First-principles data

## CdFe₂O₄ spinel ferrite
r²SCAN+U results
remark: without scattering by spins
lattice thermal conductivity along a at 300 K by the Boltzmann equation in r2SCAN+U: 10.24 W/(m K)
lattice thermal conductivity along b at 300 K by the Boltzmann equation in r2SCAN+U: 10.24 W/(m K)
lattice thermal conductivity along c at 300 K by the Boltzmann equation in r2SCAN+U: 10.24 W/(m K)
lattice thermal conductivity in its best direction at 300 K by the Boltzmann equation in r2SCAN+U: 10.24 W/(m K)
mean lattice thermal conductivity with one isotope of each element at 300 K by the Boltzmann equation in r2SCAN+U: 10.35 W/(m K)

## CsSmO₂ (P6₃/mmc)
r²SCAN results
formation energy: -2.81 eV per atom